DFT results

[r²SCAN] reduced-density amorphous InGaZnO₄ (ρ = 5.24 g cm⁻³), O atom (neighbours Ga at 1.87 Å (which has 4 O), Ga at 1.91 Å (5 O), In at 2.14 Å (4 O); 3.65 Å from the defect) at an O vacancy (charge 0; the missing O was bonded to 2 In and 2 Zn; nearest metals In at 2.1 Å, In at 2.1 Å, Zn at 2.5 Å, Zn at 2.6 Å and Ga at 3.7 Å) (remark: such values missed their lab check; a learned potential made the glass; includes a lasting rearrangement of the glass): quadrupole coupling C_Q of ¹⁷O = 4.10 MHz, field-gradient asymmetry η = 0.58
[transition-state theory on rev-vdW-DF2//r2SCAN+rVV10] a-TiO₂ slab with 4.1 surface OH per nm², reaction [C2H3O2]* + Ru(tmm)(CO)3 → [C2H3O2]Ru(tmm)(CO)2* + CO (Ru(tmm)(CO)3 = tricarbonyl(trimethylenemethane)ruthenium) at a full inhibitor layer of acetic acid (bound by AcOH + OH* → C2H3O2* + H2O; 4.1 per nm²), cell footprint 1.46 nm², gas pressure set to 10 Pa (remark: not checked against measurements; an unconfirmed saddle; one patch of a glass that a learned potential made; with estimated vibrations): log10 of the rate constant of the reaction from the adsorbed state in s⁻¹ (250 °C) = -5.2
[HSE06+rVV10 on r2SCAN+rVV10 geometries] single Co atom on unsupported 1H-phase MoSe₂ monolayer with one Mo atom removed, adsorption site, 80-atom periodic sheet: highest filled level relative to the vacuum (on the atom's side) = -5.46 eV, lowest empty level relative to the vacuum (on the atom's side) = -4.59 eV
[PBEsol ΔSCF on r2SCAN geometries] aluminium nitride, Oᵢ defect, charge -2, atom: Al with 1 O at 1.79 Å and 4 N at 1.96 to 2.01 Å, 1.8 Å from the defect (remark: such values missed their lab check, which had only other elements): core-level Al 2p binding-energy shift (relative to the perfect crystal) = -1.23 eV
[PBE0-D3(BJ)//ωB97X-D3(BJ)] gas-phase dissociative electron attachment e⁻ + FeCp(NH2) → Fe(NH2) + Cp⁻ (remark: not checked against measurements; a ground state's spin is unsure): thermochemical threshold energy at 0 K = 1.90 eV
[rev-vdW-DF2] α-cristobalite SiO₂(101) surface with 4.9 single silanol groups per nm², band of the symmetric Si-Cl stretch of Cl bonded to Si (mixed with the skeletal bend at Si bonded to C, two Cl and O; one mode per cell) at the reacting site after the step O-H* + Si(nPr)Cl3 → O-Si(nPr)Cl2* + HCl, supercell cross-section 1.6 nm² (remark: the product may have lower forms): mean length of the stretching bonds = 2.066 Å
[harmonic transition-state theory on r2SCAN+rVV10//rev-vdW-DF2] CH₃NC(CH₃)(O)NCH₃(ads) → CH₃NC(CH₃)(O)NCH₂(ads) + H(ads) on the Co(0001) surface (remark: the same calculation in rev-vdW-DF2 missed its lab check on barriers): log10 of the forward rate constant in s⁻¹ (200 °C) = 13.0, log10 of the forward rate constant in s⁻¹ (300 °C) = 13.1, log10 of the forward rate constant in s⁻¹ (400 °C) = 13.1, log10 of the backward rate constant in s⁻¹ (300 °C, per site at unit coverages) = 9.3
[RPBE on r2SCAN geometries] cubic ruthenium monoaluminide [Pm3̄m, no. 221], Ru substituting for Al at the (110) antiphase boundary, 1/2[11̄1] translation, with the structure then moved off ideal parallel to the fault plane (remark: not checked against measurements): segregation energy (on the site nearest the fault plane, negative if bound) = -0.398 eV